DFT results

crystal & space group & case & method & remark & result \\
\hline
VK3S2Se2 & Cmm2 & - & LDA & - & calculated band gap 1.77 eV \\
half-Heusler PbPtZr & - & - & LDA & - & elastic stiffness c44 66.05 GPa; Poisson's ratio (Hill) 0.318; isotropic aggregate VP 4.221 km s⁻¹; polycrystalline shear wave velocity 2.183 km s⁻¹; Debye temperature derived from elastic moduli 261.4 K \\
BaSr2S3 & P-3m1 & - & vdW-DF-cx & doubtful: it includes the strain energy of another functional's geometry & formation energy -2.44 eV per atom \\
Mo2PbSrO8 & I-4 & - & r2SCAN & - & electron effective mass m* 1.70 m_0 \\
In2N & P63mc & on the lattice of Sc2N & PBEsol & without LO-TO splitting & highest phonon wavenumber at q = 0 (without LO–TO splitting) 332 cm-1 \\
ordered In0.75Ga0.25As0.75Sb0.25 & Pmm2 & - & PBEsol & - & atomic volume 28.2 Å^3/atom \\
PbSn4Te5 & R-3m & - & LDA & - & formation energy -0.30 eV per atom \\
Mg2NiAl3 & P63/mmc & - & r²SCAN+rVV10 & - & calculated band gap 0.00 eV \\
half-Heusler SnIrNb & - & -1.6% biaxial strain in the (001) plane & optB86b-vdW & - & atomic volume 19.6 Å^3/atom \\
FeMoV2 & Fm-3m & - & HSE06 & - & density of states N(E) averaged over approximately EF ± 0.2 eV 0.250 states/eV per atom; polycrystalline shear modulus in the Voigt-Reuss-Hill approximation 132.7 GPa; Hill-averaged Young's modulus 338.1 GPa; elastic stiffness c11 502.0 GPa; elastic stiffness c12 122.3 GPa; elastic stiffness c44 104.1 GPa \\
Al3Rh4Ti & I4/mmm & - & PBEsol & - & formation energy -1.04 eV per atom \\
PdTi2Zr & P4/mmm & - & EAM (force field) & doubtful: it relaxed to a cell whose proportions differ from the given one's by over 8% & polycrystalline shear modulus in the Voigt-Reuss-Hill approximation 27.33 GPa; Hill-averaged Young's modulus 76.66 GPa; elastic stiffness c11 135.9 GPa; elastic stiffness c12 130.4 GPa; elastic stiffness c13 125.5 GPa; elastic stiffness c33 144.7 GPa \\
Ru2SrS4O2 & C2 & -2% biaxial strain in the (001) plane & PBEsol+DMFT & - & long-time d-shell moment in the paramagnet (maximum over sites) 0.290 μ_B; highest instantaneous on-site magnetic moment of the d electrons 1.658 μ_B; effective mass enhancement 1.222 \\
MoZrTa2P4 & Pmm2 & - & r2SCAN & - & atomic volume 16.1 Å^3/atom \\
SnInI2Br & Cm & - & r2SCAN & - & formation energy -0.74 eV per atom \\
AuRhSr2N & P4/mmm & - & LDA & - & density of states N(E) averaged over approximately EF ± 0.2 eV 0.397 states/eV per atom \\